First-principles data

Ag3Al5 intermetallic [P4mm], v_Al^× (site 1 of 5), 32-atom supercell, Al-rich conditions by PET-OMAD-S (machine-learned potential) → formation energy E_f 0.8 eV
C14 Laves phase Cd2Yb, v_Cd^× (12-fold site), 36-atom supercell, Yb-rich conditions by r2SCAN meta-GGA → formation energy E_f 0.6 eV